Calculated properties

r²SCAN+U predicts that Zr9VO20 (P1) has a density of 5.69 g/cm³ and an energy above competing phases of 49 meV/atom.
r²SCAN+U+rVV10 predicts that VBr3 (P-1, no. 2) has a density of 4.39 g/cm³ and an energy above competing phases of -59 meV/atom. Experiment gives VBr3 (R-3) a density of 4.41 g/cm³ (X-ray density).
DFT-r2SCAN gives Ca3Rh2Bi3 (Cmcm, no. 63) a density of 7.75 g/cm³, an energy above competing phases of 35 meV/atom, a cohesive energy of 3.70 eV/atom and a states at Fermi level of 0.47 per eV per atom.
r²SCANh predicts that Nb3GaN (Cmcm) has a density of 8.35 g/cm³ and an energy above competing phases of 13 meV/atom.
r²SCAN0 gives YHf7O16 (Fm-3m, no. 225) a density of 10.12 g/cm³ and an energy above competing phases of 151 meV/atom.
DFT-r2SCAN gives Zr4Au3 (I4/mmm, no. 139) a density of 11.08 g/cm³, an energy above competing phases of 21 meV/atom, a cohesive energy of 5.23 eV/atom and a states at Fermi level of 0.45 per eV per atom.
DFT-r2SCAN predicts that Ti2Ta4Nb5 (P-1, no. 2) has a density of 10.86 g/cm³, an energy above competing phases of 24 meV/atom, a cohesive energy of 6.65 eV/atom and a states at Fermi level of 1.36 per eV per atom.
DFT-r2SCAN predicts that Ag4TeSe5 (I4/m) has a density of 7.24 g/cm³, an energy above competing phases of 17 meV/atom, a cohesive energy of 2.72 eV/atom and a states at Fermi level of 0.45 per eV per atom.
DFT-r2SCAN gives SrRe2O8 (P-3m1) a density of 5.07 g/cm³, an energy above competing phases of 26 meV/atom and a cohesive energy of 5.77 eV/atom. When SrRe2O8 (phase not stated) is measured, the density is 4.95 g/cm³.
DFT-r2SCAN predicts that Sc2NbCrC3 (Cmcm) has a density of 5.08 g/cm³, an energy above competing phases of 59 meV/atom, a cohesive energy of 6.38 eV/atom and a states at Fermi level of 0.34 per eV per atom.
DFT-r2SCAN gives Sc6Ir2O (P21/c) a density of 6.65 g/cm³, an energy above competing phases of 35 meV/atom, a cohesive energy of 5.88 eV/atom and a states at Fermi level of 0.72 per eV per atom.
DFT-r2SCAN predicts that MgZr2Cu (P4mm, no. 99) has a density of 5.63 g/cm³, an energy above competing phases of 33 meV/atom, a cohesive energy of 4.32 eV/atom and a states at Fermi level of 0.48 per eV per atom.